DFT results

PBE run on GaPO4 (C2221), (110) surface, 4.8 Å film finished: VBM depth below vacuum = 8.10 eV
PBEsol run on wurtzite CdTe(101̄0) surface, film thickness 7.9 Å finished: VBM depth below vacuum = 5.28 eV [experiment: CdTe (F-43m): ionisation energy = 5.8 eV]